Formula & Symmetry & Case & Functional & Remark & Result \\
\hline
freestanding (101)-oriented tetragonal HfO2 (P42/nmc) thin film with a thickness of 6 cation layers & - & indexed on a 3.6 × 3.6 × 5.2 Å cell, bare, doped with 1 La for Hf and 1 interstitial H per 45 Å² cell, dopants in the outermost cation layer & r2SCAN+rVV10 & not checked against measurements; the doped film is only metastable; the k-mesh can miss a band edge & ionization energy of the surface near the dopants 5.86 eV; ionisation potential of the surface furthest from the dopants 7.16 eV; E_vac − E_CBM at the surface near the dopants 1.19 eV; EA (far face) 2.48 eV; calculated bandgap (counting any surface states) 4.68 eV \\
interstitial carbon in the asymmetric Σ75 52.2° grain boundary (3 -4 0)/(2 -11 10) of body-centred cubic molybdenum & - & ML-potential energy ranking 26 of 140 (1 = lowest energy), solute loading 0.67 atoms per nm² & r2SCAN + Landauer transport & this method missed its lab check on pure metals' clean boundaries & excess specific resistance relative to the clean boundary 0.010 fΩ m²; ASR (area-specific resistance) 0.955 fΩ m²; electron reflection coefficient R (mean), (3 -4 0) side incidence 53.3 %; electron reflection coefficient R (mean), (2 -11 10) side incidence 52.6 %; specific Landauer conductance (per unit area) 0.5544 ×10¹⁵ S/m² \\
amorphous AlOF & - & reaction Al(CH3)3* → Al vacancy + Al(CH3)3(g) at a top Al atom (originally bonded to 4 F and 2 O), in a rebuilt form of the surface, 1.39 nm² cell & r2SCAN+rVV10 & not checked against measurements; a state may be metastable; one site of one small amorphous model & energy change on desorption of the etch product 2.30 eV \\
alpha-aluminum(III) oxide & R-3c & La_Al-C_O complex, q = 0, point group C1 & PBEsol at r2SCAN's lattice & - & C–O bond length at the defect 1.669 Å \\